Crystal & Space group & Functional & Mean atomic volume [Å3/atom] \\
\hline
ordered Ta0.5Nb0.5WCo4 & #156 & DFT (PBEsol) & 11.9 \\